First-principles data

compound; space group; system; observed; functional; remark; result
Cu2MoO4; C2/c; -; -; r2SCAN+rVV10; -; net magnetic moment 0.00 μB/atom
NaSmTe2; R-3m; -; -; DFT-r2SCAN; 4f moments left out; net magnetic moment 0.00 μB/atom
As4GeSnZn2; I-4; -; -; DFT-r2SCAN; -; formation energy -0.24 eV/atom
Ca2N2Pt; I4/mmm; -; -; DFT-HSE06; -; calculated band gap 0.96 eV
chalcopyrite ZnSiP2; I-42d; -; -; DFT-r2SCAN; -; "binding energy of a hydrogen-like donor 45.3 meV; orbital radius of a hydrogen-like donor 13.8 Å; static permittivity that screens a point charge 11.2"
Ba24O40RhV7; I-4m2; -; -; r2SCAN+U; -; net magnetic moment 0.14 μB/atom
Cu15Ge8LiS32Zn8; P-4; -; -; r2SCANh; -; net magnetic moment 0.00 μB/atom
Al3CuGe2Sc3; P-62m; -; -; r2SCAN+rVV10; -; "elongation of the equilibrium shape 1.16; flatness of the equilibrium shape 1; share of the equilibrium shape on its main form of face 53 %; mean surface energy of the equilibrium shape 1.476 J/m²; formation energy of a 5 nm particle -0.499 eV per atom; sphericity of the equilibrium shape 0.95"
O3SiV; C2/c; -; -; DFT-r2SCAN; -; formation energy -2.71 eV/atom
CuPdAsSe2; P21/c; -; -; DFT-r2SCAN; -; formation energy -0.16 eV/atom
Cu2GeS2Te2Zn; C2; -; -; the study of doping limits (r2SCAN, against HSE06's band edges); -; "p-type doping limit above the valence-band top -0.16 eV; n-type doping limit below the conduction-band bottom 0.59 eV"
Cu4TiS4; I-42m; -; -; DFT-r2SCAN; -; volume 17.2 Å³/atom
Be2LaPt2; I4/mmm; NSP calculation; -; DFT-r2SCAN; -; formation energy -0.85 eV/atom
SnSr2; Pnma; -; density = 4.29 g/cm³ (NiSiTi type, X-ray diffraction); DFT-r2SCAN; -; "density 4.25 g/cm³; energy above competing phases -65 meV/atom; cohesive energy 3.02 eV/atom"
Be3Tc; P4/mmm; -; -; DFT-r2SCAN; -; "shear modulus 110 GPa; Young's modulus 274 GPa"
LaNi4Pt; Cmmm; -; -; DFT-r2SCAN; -; formation energy -0.45 eV/atom
Nb4Ni4P4Ta; I4/m; -; -; DFT-r2SCAN; -; "density 8.76 g/cm³; energy above competing phases -9 meV/atom; cohesive energy 5.98 eV/atom; states at Fermi level 0.40 per eV per atom"
Y2ScS3; P-3m1; (10-13) surface; -; DFT-PBEsol; -; surface energy 0.92 J/m2
AgLaSb2; P4/nmm; -; -; DFT-r2SCAN; -; energy of the cheapest swap of two unlike atoms 2.31 eV
LaPt2Rh; R-3m; -; -; DFT-r2SCAN; -; bulk modulus 170 GPa
GeO2Sr; Pmmn; -; -; r2SCAN+rVV10; -; volume 19.0 Å³/atom
Sr3CrN3; P63/m; (11-22) surface, no spin; -; DFT-r2SCAN; -; surface energy 0.87 J/m2
IrNi5; C2/m; -; -; r2SCAN+rVV10; -; "elongation of the equilibrium shape 1.02; flatness of the equilibrium shape 1; mean surface energy of the equilibrium shape 2.617 J/m²; formation energy of a 5 nm particle 0.247 eV per atom; sphericity of the equilibrium shape 0.93"
CdIn2SnO6; R3; (10-14) surface; -; DFT-r2SCAN; -; surface energy 1.24 J/m2
orthorhombic Nb2Ni4O9; Pbcn; (100) facet; -; DFT-r2SCAN; -; ionization energy 5.63 eV
FePd5; Cmmm; -; -; DFT-r2SCAN; -; mean energy of a set of vacancies 1.19 eV
Ge4Ni3Ru; Pm; (011) facet, NSP calculation; -; DFT-r2SCAN; -; surface energy 1.45 J/m2
BiTa3O9; P21/m; -; -; DFT-r2SCAN; -; "elongation of the equilibrium shape 1.03; flatness of the equilibrium shape 1.29; share of the equilibrium shape on its main form of face 32 %; mean surface energy of the equilibrium shape 0.92 J/m²; formation energy of a 5 nm particle -2.679 eV per atom; sphericity of the equilibrium shape 0.89"
Nb3Si; I-4; nitrogen interstitial (N_i); -; DFT-r2SCAN; -; "binding energy of one added N atom 1.64 eV; volume that one added N atom takes up 4.9 Å³; change of the cell's net moment with one N atom added 0.00 μB"
InAl2P3; Cc; (010) surface; -; band alignment in G0W0 (on r2SCAN's bands); -; "ionisation energy by G0W0 6.48 eV; electron affinity by G0W0 at the most stable face 3.90 eV"
PtB; R-3m; (01-12) surface; -; DFT-r2SCAN; -; surface energy 1.50 J/m2
Mg3CdSe4; P-43m; neutral Se vacancy, Se-rich; -; r2SCAN+rVV10; -; formation energy 3.85 eV